Calculated properties

Compound, Symmetry, System, Method, Calculated band gap [eV], experiment
RbNaTiF₆, F4̄3m, -, r²SCANh, 6.4, -
zinc-blende GaAs, F-43m, -, GW (G0W0 from PBE), 1.2, "band gap = 1.43 eV (sphalerite, at Γ)"
Cd2SeTe, P-4m2, -, DFT-PBE, 0.5, -
alpha-GeTe, R3m, +0.8% biaxial strain in the (11-20) plane, HSE03, 0.5, unstrained GeTe (R3m): optical gap = 0.5 eV
TiTaWVC₂, Pm, -, DFT-PBEsol, 0.0, -
delafossite CuInO₂, R3̄m, (0001)-plane biaxial strain: +0.75%, PBE0, 2.2, -
InAlSb₂, P4̄m2, (001)-plane biaxial strain: -1.5%, TPSS, 0.6, -
ScAl3O6, P-3m1, at 12 GPa, DFT-HSE06, 6.1, -
T2-MgAl₂C₂, P3̄m1, "-2.4% biaxial strain parallel to (112̄0), zero out-of-plane strain", DFT-HSE06, 2.4, -
La4Y2O9, C2/m, at 5 GPa, DFT-r2SCAN, 4.2, -
InGaP₂, P3m1, -, PBE0, 2.2, InGaP2 (phase not stated): band gap = 1.83 eV (p-type layer in tandem cell)
MgZnGe₂O₆, R3, (0001)-plane biaxial strain: +3%, HSE06@PBE, 4.2, -